Simulation summary

Q: What does PET-MAD-S 1.6 (machine-learned potential) give for orthorhombic Al2Ga2Sb3Bi (Pmm2)?
A: The bulk modulus B is 48 GPa.

Q: What does MACE-MPA-0 (machine-learned potential) give for monoclinic SnGeSi4O12 (C2)?
A: The bulk modulus B is 36 GPa.

Q: What does PET-MAD-S 1.6 (machine-learned potential) give for monoclinic ScInN2 (C2/m)?
A: The bulk modulus B is 193 GPa.

Task: estimate the DFT (PBEsol) result for monoclinic In2Ga2AlP5 (Cm).
Answer: bulk modulus B 77 GPa

Q: What does PET-MAD-S 1.6 (machine-learned potential) give for monoclinic In4Ga2P3Sb3 (C2)?
A: The bulk modulus B is 55 GPa.

Task: estimate the PET-OMat-S (machine-learned potential) result for monoclinic PdPt2Ni3Ge2Si (Pm).
Answer: bulk modulus B 172 GPa

Task: estimate the DFT (PBEsol) result for cubic Al3GaAs4 (P-43m).
Answer: bulk modulus B 72 GPa

Task: estimate the Stillinger-Weber (force field) result for orthorhombic Zn2Hg2S3Se (Pmm2).
Answer: bulk modulus B 70 GPa

Task: estimate the DFT (PBEsol) result for rhombohedral Hf2CO (R-3m).
Answer: bulk modulus B 225 GPa

Task: estimate the DFT (PBEsol) result for tetragonal Ac4O4Br3Cl (I4mm).
Answer: bulk modulus B 63 GPa

Task: estimate the r2SCAN meta-GGA result for tetragonal Li2MgBi (P4/mmm).
Answer: bulk modulus B 33 GPa

Task: estimate the rVV10 result for tetragonal MgCdO2 (P4/mmm).
Answer: bulk modulus B 138 GPa

Q: What does SevenNet-0 (machine-learned potential) give for orthorhombic LaLuO3 (Imma)?
A: The bulk modulus B is 134 GPa.

Task: estimate the MACE-MPA-0+D3(BJ) (machine-learned potential) result for Hf4Si3GeO16 (P-43m).
Answer: bulk modulus B 105 GPa

Q: What does MACE-MPA-0+D3(BJ) (machine-learned potential) give for monoclinic Y2SiGeO7 (Cm)?
A: The bulk modulus B is 128 GPa.

Task: estimate the PET-MAD-S 1.6+D3(BJ) (machine-learned potential) result for trigonal Al2CS (P3m1).
Answer: bulk modulus B 100 GPa